Computed values

We ran r2SCAN+rVV10 on Rb2SmInI6 (R3, no. 146) (remark: 4f levels left out) and found that its energy above the convex hull is 61 meV atom⁻¹ and its density is 4.23 g/cm³.
We ran r2SCAN+rVV10 on RbLaTeCl2 (Cmcm, no. 63) and found that its energy above the convex hull is 80 meV atom⁻¹, its cohesive energy is 4.30 eV per atom, its density is 3.89 g/cm³ and its ΔH_f (incl. SOC) is -2.259 eV per atom.
When NaTlGeF6 (P312, no. 149) is calculated with r²SCAN, the energy above the convex hull is 25 meV atom⁻¹, the cohesive energy is 4.04 eV per atom, the density is 4.45 g/cm³ and the ΔH_f (incl. SOC) is -2.649 eV per atom.
When C20H12Br2N2 (P-1, no. 2) is calculated with r2SCAN+rVV10, the energy above the convex hull is 293 meV atom⁻¹, the cohesive energy is 5.35 eV per atom and the density is 1.84 g/cm³.